Calculated properties

[ωB97M-V/SMD//B3LYP-D4 with no outer waters and a literature proton hydration energy] aqueous half-reaction [WO(OH)3(H2O)2] + e⁻ ⇌ [W(OH)5(H2O)]⁻ (remark: this method missed its lab check; the method's mean absolute error on like measurements is 0.49 V): standard electrode potential relative to the standard hydrogen electrode (SHE) = -1.32 V
[ωB97M-V/C-PCM//B3LYP-D4 with no outer waters] aqueous half-reaction [RuF(OH)4(H2O)]⁻ + H⁺ + e⁻ ⇌ [RuF(OH)3(H2O)2]⁻ (remark: the same calculation in ωB97M-V/SMD missed its lab check): standard electrode potential relative to the standard hydrogen electrode (SHE) = 0.40 V
[r2SCAN-D4/SMD//B3LYP-D4 with no outer waters] aqueous half-reaction [MoOF4(HF)] + H⁺ + e⁻ ⇌ [MoF5(H2O)] (remark: the same calculation in ωB97M-V/SMD missed its lab check; the method's mean absolute error on like measurements is 0.26 V): standard electrode potential relative to the standard hydrogen electrode (SHE) = 0.07 V
[ωB97M-V/C-PCM//B3LYP-D4 with no outer waters and a literature proton hydration energy] the aqueous half-reaction [IrCl(H2O)5]³⁺ + e⁻ ⇌ [IrCl(H2O)5]²⁺ (remark: the same calculation in ωB97M-V/SMD missed its lab check; a structure keeps a stray imaginary mode): standard electrode potential relative to the standard hydrogen electrode (SHE) = 3.86 V
[ωB97M-V/C-PCM//B3LYP-D4 with no outer waters and a literature proton hydration energy] aqueous half-reaction [Cu(C7H5O2)(H2O)5]⁺ + e⁻ ⇌ [Cu(C7H5O2)(H2O)2] + 3 H2O, ligand, in any protonation state: benzoate (remark: the same calculation in ωB97M-V/SMD missed its lab check): standard electrode potential relative to the standard hydrogen electrode (SHE) = 0.60 V
[LC-ωPBE-D3(BJ)/SMD//B3LYP-D4 with no outer waters and a literature proton hydration energy] aqueous half-reaction [Fe(NO3)(H2O)5]²⁺ + e⁻ ⇌ [Fe(NO3)(H2O)5]⁺, ligand, in any protonation state: nitrate (remark: the same calculation in ωB97M-V/SMD missed its lab check; the method's mean absolute error on like measurements is 0.44 V): standard electrode potential relative to the standard hydrogen electrode (SHE) = 1.80 V
[ωB97M-V/C-PCM//B3LYP-D4 with no outer waters and a literature proton hydration energy] half-reaction [Mo(OH)3(H2O)3]⁺(aq) + e⁻ → [Mo(OH)3(H2O)3](aq) (remark: the same calculation in ωB97M-V/SMD missed its lab check): standard electrode potential relative to the standard hydrogen electrode (SHE) = -0.49 V
[ωB97M-V/C-PCM//B3LYP-D4 with no outer waters and a literature proton hydration energy] the aqueous half-reaction [Fe(NH3)3(H2O)3]³⁺ + e⁻ ⇌ [Fe(NH3)3(H2O)3]²⁺ (remark: the same calculation in ωB97M-V/SMD missed its lab check): standard electrode potential relative to the standard hydrogen electrode (SHE) = 1.90 V
[ωB97M-V/SMD//B3LYP-D4 with no outer waters] aqueous half-reaction [MoOF2(OH)3]²⁻ + H⁺ + e⁻ ⇌ [MoF2(OH)4]²⁻ (remark: this method missed its lab check; the method's mean absolute error on like measurements is 0.49 V): standard electrode potential relative to the standard hydrogen electrode (SHE) = -0.27 V
[ωB97M-V/SMD//B3LYP-D4 with 12 explicit outer waters] aqueous half-reaction [Cu(S2O3)(H2O)3] + e⁻ ⇌ [Cu(S2O3)(H2O)3]⁻, ligand, in any protonation state: thiosulfate (remark: the method's mean absolute error on like measurements is 0.19 V): standard electrode potential relative to the standard hydrogen electrode (SHE) = 0.36 V
[ωB97M-V/SMD//B3LYP-D4 with 12 explicit outer waters] aqueous half-reaction [Cu(NH2OH)2(H2O)4]²⁺ + e⁻ ⇌ [Cu(NH2OH)2]⁺ + 4 H2O, ligand, in any protonation state: hydroxylamine (remark: the method's mean absolute error on like measurements is 0.19 V): standard electrode potential relative to the standard hydrogen electrode (SHE) = 0.23 V
[LC-ωPBE-D3(BJ)/SMD//B3LYP-D4 with no outer waters and a literature proton hydration energy] aqueous half-reaction [MoOF4(H2O)]⁻ + e⁻ ⇌ [MoF4(OH)2]²⁻ (remark: the same calculation in ωB97M-V/SMD missed its lab check; the method's mean absolute error on like measurements is 0.44 V): standard electrode potential relative to the standard hydrogen electrode (SHE) = -0.77 V
[ωB97M-V/SMD//B3LYP-D4 with no outer waters and a literature proton hydration energy] half-reaction [CoCl2(H2O)4]⁺(aq) + e⁻ → [CoCl2(H2O)4](aq) (remark: this method missed its lab check; the method's mean absolute error on like measurements is 0.49 V; a closed shell was kept, though an open one is lower): standard electrode potential relative to the standard hydrogen electrode (SHE) = 2.28 V
[ωB97M-V/C-PCM//B3LYP-D4 with no outer waters and a literature proton hydration energy] aqueous half-reaction [Co(NH3)4(H2O)2]³⁺ + e⁻ ⇌ [Co(NH3)4(H2O)2]²⁺ (remark: the same calculation in ωB97M-V/SMD missed its lab check): standard electrode potential relative to the standard hydrogen electrode (SHE) = 1.70 V
[r2SCAN-D4/SMD//B3LYP-D4 with no outer waters] the aqueous half-reaction [MoOF3(H2O)2] + H⁺ + e⁻ ⇌ [MoF3(OH)(H2O)2] (remark: the same calculation in ωB97M-V/SMD missed its lab check; the method's mean absolute error on like measurements is 0.26 V): standard electrode potential relative to the standard hydrogen electrode (SHE) = -0.51 V
[PBE0-D3(BJ)/SMD//B3LYP-D4 with no outer waters and a literature proton hydration energy] aqueous half-reaction [Ru(H2PO4)(H2O)5]²⁺ + e⁻ ⇌ [Ru(H2PO4)(H2O)5]⁺, ligand, in any protonation state: phosphate (remark: the same calculation in ωB97M-V/SMD missed its lab check; the method's mean absolute error on like measurements is 0.38 V): standard electrode potential relative to the standard hydrogen electrode (SHE) = 0.40 V
[r2SCAN-D4/SMD//B3LYP-D4 with 12 explicit outer waters] the aqueous half-reaction [Cu(OH)4]⁻ + H2O + H⁺ + e⁻ ⇌ [Cu(OH)3(H2O)2]⁻ (remark: the method's mean absolute error on like measurements is 0.30 V): standard electrode potential relative to the standard hydrogen electrode (SHE) = 1.28 V
[PBE0-D3(BJ)/SMD//B3LYP-D4 with no outer waters and a literature proton hydration energy] aqueous half-reaction [Ce(H2O)9]⁴⁺ + e⁻ ⇌ [Ce(H2O)8]³⁺ + H2O (remark: the same calculation in ωB97M-V/SMD missed its lab check; the method's mean absolute error on like measurements is 0.38 V): standard electrode potential relative to the standard hydrogen electrode (SHE) = 2.85 V
[ωB97M-V/SMD//B3LYP-D4 with 12 explicit outer waters plus a DLPNO-CCSD(T) correction found without them] aqueous half-reaction [SeO3(OH)]⁻ + 2 H⁺ + 2 e⁻ ⇌ [SeO2(OH)]⁻ + H2O (remark: the method's mean absolute error on like measurements is 0.09 V): standard electrode potential relative to the standard hydrogen electrode (SHE) = 0.98 V
[ωB97M-V/C-PCM//B3LYP-D4 with no outer waters and a literature proton hydration energy] the aqueous half-reaction [Cu(C5H7NO4)(H2O)3] + e⁻ ⇌ [Cu(C5H7NO4)(H2O)]⁻ + 2 H2O, ligand, in any protonation state: L-glutamate (remark: the same calculation in ωB97M-V/SMD missed its lab check): standard electrode potential relative to the standard hydrogen electrode (SHE) = 0.07 V
[PBE0-D3(BJ)/SMD//B3LYP-D4 with no outer waters and a literature proton hydration energy] aqueous half-reaction [MoO2F3(OH)]²⁻ + e⁻ ⇌ [MoO2F3(OH)]³⁻ (remark: the same calculation in ωB97M-V/SMD missed its lab check; the method's mean absolute error on like measurements is 0.38 V): standard electrode potential relative to the standard hydrogen electrode (SHE) = -1.39 V
[ωB97M-V/SMD//B3LYP-D4 with no outer waters] aqueous half-reaction [Ir(OH)4(H2O)2] + H⁺ + e⁻ ⇌ [Ir(OH)3(H2O)3] (remark: this method missed its lab check; the method's mean absolute error on like measurements is 0.49 V): standard electrode potential relative to the standard hydrogen electrode (SHE) = 0.77 V
[ωB97M-V/SMD//B3LYP-D4 with 12 explicit outer waters] the aqueous half-reaction [Fe(CN)6]³⁻ + e⁻ ⇌ [Fe(CN)6]⁴⁻, ligand, in any protonation state: cyanide (remark: the method's mean absolute error on like measurements is 0.19 V): standard electrode potential relative to the standard hydrogen electrode (SHE) = 0.33 V
[PBE0-D3(BJ)/SMD//B3LYP-D4 with 12 explicit outer waters] the aqueous half-reaction [Fe(C5H7O2)(H2O)4]²⁺ + e⁻ ⇌ [Fe(C5H7O2)(H2O)4]⁺, ligand, in any protonation state: acetylacetonate (remark: the method's mean absolute error on like measurements is 0.19 V): standard electrode potential relative to the standard hydrogen electrode (SHE) = 0.62 V
[PBE0-D3(BJ)/SMD//B3LYP-D4 with no outer waters and a literature proton hydration energy] the aqueous half-reaction [MoCl4(H2O)2] + e⁻ ⇌ [MoCl4(H2O)2]⁻ (remark: the same calculation in ωB97M-V/SMD missed its lab check; the method's mean absolute error on like measurements is 0.38 V): standard electrode potential relative to the standard hydrogen electrode (SHE) = 0.64 V
[ωB97M-V/SMD//B3LYP-D4 with 12 explicit outer waters] aqueous half-reaction [Cu(C2H8N2)2(H2O)]²⁺ + e⁻ ⇌ [Cu(C2H8N2)2]⁺ + H2O, ligand, in any protonation state: ethylenediamine (remark: the method's mean absolute error on like measurements is 0.19 V): standard electrode potential relative to the standard hydrogen electrode (SHE) = -0.43 V
[LC-ωPBE-D3(BJ)/SMD//B3LYP-D4 with no outer waters and a literature proton hydration energy] aqueous half-reaction [Ir(OH)2(H2O)4]²⁺ + e⁻ ⇌ [Ir(OH)2(H2O)4]⁺ (remark: the same calculation in ωB97M-V/SMD missed its lab check; the method's mean absolute error on like measurements is 0.44 V): standard electrode potential relative to the standard hydrogen electrode (SHE) = 1.03 V
[ωB97M-V/SMD//B3LYP-D4 with 12 explicit outer waters] aqueous half-reaction [Co(OH)3(H2O)3] + e⁻ ⇌ [Co(OH)3(H2O)2]⁻ + H2O (remark: the method's mean absolute error on like measurements is 0.19 V): standard electrode potential relative to the standard hydrogen electrode (SHE) = 0.85 V
[PBE0-D3(BJ)/SMD//B3LYP-D4 with no outer waters] reduction [SnCl3(OH)2(H2O)]⁻ + 2 H⁺ + 2 e⁻ → [SnCl3]⁻ + 3 H2O in aqueous solution (remark: the same calculation in ωB97M-V/SMD missed its lab check; the method's mean absolute error on like measurements is 0.38 V): standard electrode potential relative to the standard hydrogen electrode (SHE) = 0.56 V
[PBE0-D3(BJ)/SMD//B3LYP-D4 with no outer waters and a literature proton hydration energy] aqueous half-reaction [Co(H2O2)(O2)(H2O)4]⁺ + e⁻ ⇌ [Co(HO2)2(H2O)3] + H2O, ligand, in any protonation state: peroxide (remark: the same calculation in ωB97M-V/SMD missed its lab check; the method's mean absolute error on like measurements is 0.38 V; a ligand is largely a radical, so the oxidation state is only formal): standard electrode potential relative to the standard hydrogen electrode (SHE) = 0.39 V
[ωB97M-V/SMD//B3LYP-D4 with no outer waters and a literature proton hydration energy] the aqueous half-reaction [MnO4]⁻ + e⁻ ⇌ [MnO4]²⁻ (remark: this method missed its lab check; the method's mean absolute error on like measurements is 0.49 V): standard electrode potential relative to the standard hydrogen electrode (SHE) = 1.02 V
[PBE0-D3(BJ)/SMD//B3LYP-D4 with 12 explicit outer waters] aqueous half-reaction [Co(NH3)(H2O)5]³⁺ + e⁻ ⇌ [Co(NH3)(H2O)5]²⁺ (remark: the method's mean absolute error on like measurements is 0.19 V): standard electrode potential relative to the standard hydrogen electrode (SHE) = 1.85 V